Simulation summary

[DFT-PBE] Bi4Te3S3 in Pm: enthalpy of formation = -0.31 eV per atom
[DFT-r2SCAN] Hg3CdTe4 in P-43m: enthalpy of formation = -0.29 eV per atom
[DFT-PBE] YCoIn5 in P4/mmm: enthalpy of formation = -0.26 eV per atom
[DFT-r2SCAN] ScMn3FeIr5 in I4_1md: enthalpy of formation = -0.46 eV per atom
[DFT-PBE] LiEuAs in Pnma: enthalpy of formation = -1.06 eV per atom
[r²SCAN+rVV10] K2NiBr3Cl in Immm: enthalpy of formation = -1.50 eV per atom
[DFT-r2SCAN] Pt2ZnAl in P4/mmm: enthalpy of formation = -0.86 eV per atom
[DFT-r2SCAN] Bi2B4O6Se3 in P-3: enthalpy of formation = -1.79 eV per atom
[DFT-HSE06] K7As3 in R3m: enthalpy of formation = -0.35 eV per atom
[r²SCAN+U] NaFe(PO4)F in C2/c: enthalpy of formation = -2.44 eV per atom
[DFT-r2SCAN] molybdenum mononitride in R-3m: enthalpy of formation = -0.46 eV per atom; vs measured: MoN (phase not stated): formation enthalpy = -17 kcal/mol
[DFT-PBE] NaCl in P63/mmc: enthalpy of formation = -1.82 eV per atom; vs measured: NaCl (Fm-3m): formation enthalpy = -411 kJ/mol (298 K, bomb calorimetry)
[r²SCAN+rVV10] ZrSiTe in P-3m1: enthalpy of formation = -0.78 eV per atom
[DFT-r2SCAN] Ca5Ti2N10 in I4/mmm: enthalpy of formation = -1.06 eV per atom
[DFT-r2SCAN] Na4SrSI4 in I4/mmm: enthalpy of formation = -1.63 eV per atom
[DFT-HSE06] Si2O3(SO4) in C2: enthalpy of formation = -2.21 eV per atom